Computed values

crystal	symmetry	system	theory	remark	result
Zr₂TiMoC₄	R3m	point defect P(C) (next to 3 Mo and 3 Zr), 1/16 substitution	r2SCAN meta-GGA	doubtful: the cell, or its vacuum, may be too small for this result	density of states within about 0.4 eV of the Fermi level 0.191 states/eV per atom
WV₂O₆	P4₂/mnm	point defect N(O) (site 2 of 2), N doping level: 4.17%	OFR2	-	density of states within about 0.4 eV of the Fermi level 0.399 states/eV per atom; spin polarisation near the Fermi level 92.97 %; net spin moment of the cell 15 μB; largest spin moment on one atom 1.736 μB
TiAl₆	C2/m	neutral point defect V(Al) (next to 10 Al and 2 Ti), supercell size: 56 atoms	vdW-DF-C09	-	density of states within about 0.4 eV of the Fermi level 0.648 states/eV per atom
Ba₃Nb₄O₁₂	Im3̄m	-	r2SCAN meta-GGA	doubtful: the k-mesh, or the interpolation on it, may be too coarse	density of states within about 0.4 eV of the Fermi level 0.178 states/eV per atom
NbIr3	Pm-3m	W substituting for Nb, 1 in 8	r2SCAN meta-GGA	-	density of states within about 0.4 eV of the Fermi level 0.364 states/eV per atom
Ni3Sn-type Ti₃In	-	point defect Si(In), 1/6 substitution	vdW-DF	-	density of states within about 0.4 eV of the Fermi level 1.183 states/eV per atom
Sr₂Ca₂Pt₂Pd	R3m	-	r2SCAN meta-GGA	-	density of states within about 0.4 eV of the Fermi level 0.305 states/eV per atom; shear modulus (Hill average) 21.29 GPa; Young's modulus (Hill average) 55.92 GPa; energy of mixing from Ca4Pt2Pd and Sr4Pt2Pd in the R-3m structure 23.84 meV/atom; Poisson's ratio (Hill average) 0.313; longitudinal speed of sound in a polycrystal 3.388 km/s
Nb₁₄ZnSn	P4/mmm	neutral point defect V(Nb) (site 3 of 5), supercell size: 32 atoms	HSE12s	-	density of states within about 0.4 eV of the Fermi level 0.743 states/eV per atom